Simulation summary

According to WC, the (010) surface of magnesium platinum silicide MgPt₂Si₂ (space group C2/m) (t_film = 6.8 Å) (remark: doubtful: it includes the strain energy of another functional's geometry) has an E_surf of 2.16 J m-2.
According to HSE, a Pb₃Sn₂Se₂Te₃(100) slab (space group C2/m) (t_film = 12.8 Å) (remark: doubtful: it includes the strain energy of another functional's geometry) has an E_surf of 0.32 J m-2.
According to HSE, As substituting for S (site 1 of 3) in Ag2CdSiS4 (space group Pmn21) (1 in 16) has a calculated gap between the highest occupied and lowest unoccupied levels of 0.949 eV, a net spin magnetic moment per cell of 1 μB and a largest local spin magnetic moment μ_spin of 0.311 μB.
At the DFT-LDA level, the magnesium nickel arsenide MgNi₄As₂ (space group P4₂/mnm) shows an electronic density of states near the Fermi level (within about 0.4 eV) of 0.610 states/eV per atom.
According to GGA-PBEsol, a MgZn₃SeTe₃(010) slab (space group Cm) (t_film = 4.3 Å) has an E_surf of 0.26 J m-2.
According to DFT-LDA, the (110) surface of LaGa₄Al intermetallic (space group Cmcm) (t_film = 12.9 Å) (remark: doubtful: it includes the strain energy of another functional's geometry) has an E_surf of 0.84 J m-2.
According to MACE-MPA-0 (machine-learned potential), HfZr₅In₆ intermetallic (space group Immm) has an E_f of -0.30 eV per atom.
According to HSE, the (110) surface of NbW4Mo5 (space group P4/mmm) (8.9 Å film) (remark: doubtful: it includes the strain energy of another functional's geometry) has an E_surf of 3.40 J m-2.
According to PBEsol+DMFT, the (101) surface of chromium ruthenium silicide CrRu₅Si₄ (space group P4/mmm) (t_film = 8.5 Å) (remark: not the ground state) has a maximum PM-phase persistent d-shell moment of 3.509 μB and a largest instantaneous d-shell moment m_inst of 3.761 μB.
According to HSE12s, the (100) surface of SrMgZnGa₂ intermetallic (space group I-4m2) (t_film = 4.4 Å) (remark: doubtful: it includes the strain energy of another functional's geometry) has an E_surf of 0.82 J m-2.
According to HSE12s, HfCoPtIn intermetallic (space group R3m) has an electronic density of states near the Fermi level (within about 0.4 eV) of 0.153 states/eV per atom and a largest local spin magnetic moment μ_spin of 1.947 μB.
At the GGA-PBEsol level, the (100) surface of Sc₂Pt₅Zn intermetallic (space group Pbam) (t_film = 13.9 Å) shows an E_surf of 2.23 J m-2.
According to r²SCAN, the lithium cadmium germanide Li₂CdGe (space group Fm-3m) has a mean atomic volume of 16.2 Å^3/atom.
At the r2SCAN+rVV10 level, a sheet of CBiO3 (space group R-3m) (2 layers) shows a calculated lowest direct bandgap of 2.586 eV.
At the r²SCAN level, a neutral O interstitial in NaZr2TiF11 (space group C2/m) (30-atom cell) shows a maximum host-atom displacement of 2.772 Å.
At the SCAN level, a neutral Zr vacancy in ZrFeZn4 (space group F-43m) (24-atom cell) (remark: doubtful: the moment doesn't fit the electron count, so bands are partly filled on this k-mesh) shows a net spin magnetic moment per cell of 6.248 μB and a largest local spin magnetic moment μ_spin of 2.677 μB.
According to GGA-PBEsol, Hf₆Fe₅Ni intermetallic (space group Immm) has a lattice parameter a of 4.402 Å, a b-axis lattice constant of 6.184 Å, a cell length c of 13.20 Å, a ρ_calc of 13.02 g cm⁻³, a mean distance to the closest neighbouring atom of 2.672 Å and a shortest interatomic distance of 2.666 Å.
According to r2SCAN+D3(BJ), a two-dimensional crystal of hafnium tantalum vanadium sulfide HfTaV₂S₈ (space group P2/m) (2 monolayers) has a cleavage energy of 0.43 J m-2.
At the HISS level, the (100) surface of hafnium iron nickel silicide HfFeNiSi₂ (space group I-4m2) (t_film = 7.4 Å) shows a calculated band gap of 0.00 eV.
According to GGA-PBEsol, Cs₂K₂TeSe (space group Imma) has a Voigt–Reuss–Hill shear modulus of 5.56 GPa, a Young's modulus (Voigt–Reuss–Hill average) of 14.80 GPa, a largest normal-mode wavenumber at the simulation cell's Brillouin-zone center of 151.0 cm⁻¹, a CsKSe–CsKTe mixing energy (P4/nmm endmembers as reference) of 8.313 meV per atom, a ν (Hill average) of 0.330 and a polycrystalline P-wave velocity of 2.458 km s⁻¹.
According to MACE-MPA-0 (machine-learned potential), Na2LiSc6Nb3N12 (space group Fmm2) has a polycrystalline transverse sound velocity of 4.855 km s⁻¹ and an elastic Debye temperature θD of 708.9 K.
At the rSCAN level, Cr₂Se₂ClI (space group Pmm2) shows a largest local spin magnetic moment μ_spin of 3.148 μB.
According to PET-OMat-S+D3(BJ) (machine-learned potential), Bi substituting for As in Sb₂AsS₂ (space group C2/m) (sublattice concentration 1/6) has a substitutional energy of 0.30 eV.
At the MS-PBEl level, the (010) surface of titanium molybdenum tantalum carbide TiMoTaC₃ (space group C2/m) (t_film = 13.9 Å) (remark: doubtful: it includes the strain energy of another functional's geometry) shows an E_surf of 3.32 J m-2.